Computed values

Zn5TeSe4 [I-4m2], (101) surface | r2SCAN+rVV10 | surface formation energy: 0.59 J/m²
Ni2VAl [Fm-3m], (110) surface, no spin | r2SCAN | surface formation energy: 2.11 J/m²
tetragonal MgCu$_2$Ga$_3$ (111) surface [No. 99] | r2SCAN | surface formation energy: 0.89 J/m²
Fe2P2O7 [P-1], (001) surface | r2SCAN | surface formation energy: 0.35 J/m²
orthorhombic AgCu$_2$PS$_4$ (010) surface [No. 31] | r2SCAN | surface formation energy: 0.21 J/m²
Pr2CuGa7 [P4mm], (113) surface | r2SCAN | surface formation energy: 0.92 J/m²
BaSi4O9 [P-6c2], (10-12) surface | r2SCAN | surface formation energy: 1.22 J/m²
tetragonal Cs$_2$Rb$_4$O (001) surface [No. 139] | r2SCAN | surface formation energy: 0.07 J/m²
hexagonal Zr$_4$Ti$_3$ (10$\bar{1}$2) surface [No. 176] | r2SCAN | surface formation energy: 1.96 J/m²
hexagonal W$_3$Fe$_2$Si$_3$ (10$\bar{1}$0) surface [No. 193] | r2SCAN | surface formation energy: 2.02 J/m²
L12 ZrPt3 [Pm-3m], (111) surface | r2SCAN | surface formation energy: 1.84 J/m²
CsCl-type LaTl (111) surface [No. 221] | r2SCAN+rVV10 | surface formation energy: 1.00 J/m²